Computed values

formula & symmetry & theory & net spin moment [μ_B/atom] \\
\hline
I$_{11}$Mo$_{2}$Rb$_{2}$Tl$_{3}$ & No. 8 & r²SCAN & 0.00 \\
InPd$_{3}$ & No. 221 & GGA-PBE & 0.00 \\
As$_{4}$InK$_{2}$Zn$_{3}$ & No. 8 & r2SCAN+rVV10 & 0.00 \\
Al$_{2}$GaTa & No. 139 & r²SCAN & 0.00 \\
LaRhTe & No. 186 & r2SCANh & 0.00 \\
InTe$_{3}$Tl$_{5}$ & No. 157 & r2SCAN+rVV10 & 0.00 \\
B$_{2}$CdS$_{4}$ & No. 82 & GGA-PBE & 0.00 \\
lead titanate (PbTiO$_{3}$) & No. 148 & r2SCAN+rVV10 & 0.00 \\
AsKTi & No. 129 & r²SCAN & 0.00 \\
Li4CuCl5 & P2/c & r²SCAN & 0.00 \\
BNb$_{3}$Si$_{2}$Ta$_{2}$ & No. 46 & GGA-PBE & 0.00 \\
CuF$_{6}$FeNa & No. 15 & GGA-PBE & 0.44 \\
Cs2BiAuBr6 & Fm-3m & r²SCAN & 0.00 \\
Al$_{11}$Ni$_{2}$Ti$_{3}$ & No. 139 & r²SCAN & 0.00 \\
O$_{7}$Sn$_{2}$Sr$_{3}$ & No. 63 & HSE & 0.00 \\
MnPb8O & Pmmn & r²SCAN & 0.00 \\